film of Sn(110) on Nb5Te4(100), lattice match 3 by r²SCAN+rVV10 -> work of separation 0.789 J/m^2, shortest film–substrate distance 2.90 angstrom, work function of the film minus that of the substrate 0.502 eV